DFT results

Task: estimate the DFT-r2SCAN result for a neutral gallium interstitial in monoclinic barium gallium oxide (Ba4Ga2O) (P21/m) (28-atom cell).
Answer: D(E) averaged from about 0.4 eV below to about 0.4 eV above EF 0.629 states/eV per atom

Task: estimate the HSE12 result for a monoclinic SnRbCl2I(110) slab (P21/m) (9.2 Å film).
Answer: calculated E_gap 4.28 eV

Task: estimate the DFT-PBEsol result for the (0001) surface plane of rhombohedral Ir2CoAl4 intermetallic (R-3m) (13.3 Å film).
Answer: E_vac − EF 4.47 eV

Q: What does DFT-HSE06 give for a neutral Sb vacancy (4-fold site) in Sr2Rh4NiSb3 (P-4m2) (30-atom cell)?
A: The D(E) averaged from about 0.4 eV below to about 0.4 eV above EF is 0.417 states/eV per atom, the spin polarization P close to the Fermi level is -17.08 %, the total spin moment ms of the cell is 4.22 Bohr magnetons and the maximum spin magnetic moment on a single atom is 1.313 Bohr magnetons.

Q: What does DFT-PBEsol give for a substitutional tin impurity at the indium site in L12 InNi3 (1 in 8)?
A: The lattice parameter a is 3.682 Å, the mean dopant-site bond length (CN = 12) is 2.596 Å and the relative change in volume per atom is -0.107 %.

Task: estimate the DFT-PBEsol result for the (001) surface plane of cubic neptunium boride (NpB12) (Fm-3m) (3.7 Å film).
Answer: mean nearest-neighbor separation 1.752 Å, geometric slab thickness excluding atomic radii 2.417 Å and minimum atomic pair distance r_min 1.645 Å

Task: estimate the r²SCAN+D3(BJ)-ATM+SOC result for Cu substituting for Au (next to 11 Au and 1 Ir) in IrAu8 (I4/mmm) (12.5% Cu).
Answer: D(E) averaged from about 0.4 eV below to about 0.4 eV above EF 0.519 states/eV per atom

Task: estimate the DFT-PBEsol result for the (001) surface of TaNi4P2 (P42/mnm) (3.5 Å film).
Answer: calculated E_gap 0.00 eV